Simulation summary

formula & symmetry & functional & result & experiment \\
\hline
M'-LuTaO4 & P2/c & r²SCAN & upper limit of the phonon spectrum 834 cm-1; maximum ωLO(Γ) 830 cm-1; centroid of the phonon DOS 361 cm-1; θD (from mean phonon frequency) 693 K; maximum phonon gap width Δω_max 0 cm-1; ZPVE 67.2 meV atom⁻¹ & - \\
metallic silver & Fm-3m, no. 225 & r²SCAN & upper limit of the phonon spectrum 166 cm-1; centroid of the phonon DOS 106 cm-1; θD (from mean phonon frequency) 204 K; maximum phonon gap width Δω_max 0 cm-1; ZPVE 19.8 meV atom⁻¹; constant-volume specific heat (Cv, 298 K) 0.226 J g⁻¹ K⁻¹ & Debye temperature = 215 K (representative value) \\
manganese gallium sulfide & C2/c, no. 15 & r²SCAN & upper limit of the phonon spectrum 441 cm-1; centroid of the phonon DOS 215 cm-1; θD (from mean phonon frequency) 412 K; maximum phonon gap width Δω_max 10 cm-1; ZPVE 40.0 meV atom⁻¹; constant-volume specific heat (Cv, 298 K) 0.486 J g⁻¹ K⁻¹ & - \\
Ba3SrTe4 & Cmmm & r2SCAN+rVV10 & upper limit of the phonon spectrum 148 cm-1; maximum ωLO(Γ) 148 cm-1; centroid of the phonon DOS 85 cm-1; θD (from mean phonon frequency) 164 K; maximum phonon gap width Δω_max 0 cm-1; ZPVE 15.9 meV atom⁻¹ & - \\
SrAl2O(BO3)2 & R-3c & r²SCAN & upper limit of the phonon spectrum 1406 cm-1; maximum ωLO(Γ) 1406 cm-1; centroid of the phonon DOS 539 cm-1; θD (from mean phonon frequency) 1034 K; maximum phonon gap width Δω_max 254 cm-1; ZPVE 100.2 meV atom⁻¹ & - \\
InPt & C2/m, no. 12 & r²SCAN & upper limit of the phonon spectrum 214 cm-1; centroid of the phonon DOS 110 cm-1; θD (from mean phonon frequency) 210 K; maximum phonon gap width Δω_max 13 cm-1; ZPVE 20.4 meV atom⁻¹; constant-volume specific heat (Cv, 298 K) 0.157 J g⁻¹ K⁻¹ & - \\
Cs2SeBr4 & I4/mmm & r2SCAN+rVV10 & upper limit of the phonon spectrum 206 cm-1; maximum ωLO(Γ) 206 cm-1; centroid of the phonon DOS 84 cm-1; θD (from mean phonon frequency) 161 K; maximum phonon gap width Δω_max 10 cm-1; ZPVE 15.7 meV atom⁻¹ & - \\
normal spinel lithium zinc chloride & - & r²SCAN & upper limit of the phonon spectrum 368 cm-1; maximum ωLO(Γ) 368 cm-1; centroid of the phonon DOS 185 cm-1; θD (from mean phonon frequency) 355 K; maximum phonon gap width Δω_max 8 cm-1; ZPVE 34.4 meV atom⁻¹ & - \\
spinel manganese(IV) oxide & - & r2SCAN+U & upper limit of the phonon spectrum 680 cm-1; maximum ωLO(Γ) 656 cm-1; centroid of the phonon DOS 445 cm-1; θD (from mean phonon frequency) 854 K; maximum phonon gap width Δω_max 0 cm-1; ZPVE 82.8 meV atom⁻¹ & - \\
GaGd3O6 & Cmc21, no. 36 & r²SCAN & upper limit of the phonon spectrum 671 cm-1; maximum ωLO(Γ) 665 cm-1; centroid of the phonon DOS 314 cm-1; θD (from mean phonon frequency) 601 K; maximum phonon gap width Δω_max 39 cm-1; ZPVE 58.3 meV atom⁻¹ & - \\
CHf4N3 & Pm-3m, no. 221 & r²SCAN & upper limit of the phonon spectrum 636 cm-1; centroid of the phonon DOS 330 cm-1; θD (from mean phonon frequency) 633 K; maximum phonon gap width Δω_max 254 cm-1; ZPVE 61.4 meV atom⁻¹; constant-volume specific heat (Cv, 298 K) 0.204 J g⁻¹ K⁻¹ & - \\
WMo3 & Fm-3m & r²SCAN & upper limit of the phonon spectrum 267 cm-1; centroid of the phonon DOS 190 cm-1; θD (from mean phonon frequency) 364 K; maximum phonon gap width Δω_max 0 cm-1; ZPVE 35.3 meV atom⁻¹; constant-volume specific heat (Cv, 298 K) 0.197 J g⁻¹ K⁻¹ & - \\